Task: estimate the PET-OMAD-S (machine-learned potential) result for CuAu-ordered Ga2AsP.
Answer: v_t (polycrystal) 2.929 km s⁻¹ and θ_D from elastic constants 349.3 K

Task: estimate the GGA-PBEsol result for InAlPAs in P3m1 ((0001) plane strained biaxially by -0.75%).
Answer: v_t (polycrystal) 2.819 km s⁻¹ and θ_D from elastic constants 325.8 K

Task: estimate the GGA-PBEsol result for SnSi3O8 in Immm.
Answer: v_t (polycrystal) 5.404 km s⁻¹ and θ_D from elastic constants 861.1 K

Task: estimate the SevenNet-0 (machine-learned potential) result for ZrV3 in Fm-3m.
Answer: v_t (polycrystal) 1.488 km s⁻¹ and θ_D from elastic constants 201.3 K

Task: estimate the PET-OMAD-S (machine-learned potential) result for TaTiAl6 in Cmmm.
Answer: v_t (polycrystal) 4.112 km s⁻¹ and θ_D from elastic constants 540.6 K

Task: estimate the PET-OMAD-S (machine-learned potential) result for Al2AsP in P-4m2.
Answer: v_t (polycrystal) 3.545 km s⁻¹ and θ_D from elastic constants 422.2 K

Task: estimate the PET-OMAD-S (machine-learned potential) result for CrW in Pm-3m.
Answer: v_t (polycrystal) 2.760 km s⁻¹ and θ_D from elastic constants 387.0 K

Q: What does PET-OMAD-S (machine-learned potential) give for Li4BrCl3 in Pm-3m?
A: The v_t (polycrystal) is 2.889 km s⁻¹ and the θ_D from elastic constants is 369.3 K.